* reaction AlH(CH3)2 + (CH3)2NNH2 → AlH(CH3N(CH3)NH)(CH3) + CH4 in the gas phase: ωB97X-D3(BJ) first reactant's reacting Al–C bond length 1.95 Å, MBO of the reacting Al–C bond in reactant 1 1.06, Al partial charge in the first reactant (Hirshfeld scheme) 0.55 e, reacting H-N bond distance in reactant 2 1.01 Å, MBO(H–N) for the reacting bond in the second reactant 0.99
* transition state of the gas-phase ligand exchange TaCp(CO)4 + AlCl3 → TaCl(CO)4 + AlCpCl2, step 1 of 2 along the singlet reaction coordinate: ωB97X-D3(BJ) distance between the Al and C atoms that become bonded in the reaction 2.08 Å, Mayer bond order for the aluminum–carbon bond established in the course of the reaction 0.64